Computed values

the gas-phase dissociative ionization e⁻ + WF4(NH2) → WF3(NH2)⁺ + F + 2 e⁻; r²SCAN-D4//ωB97X-D3(BJ) (remark: not checked against measurements); thermochemical threshold Eth(0 K): 13.07 eV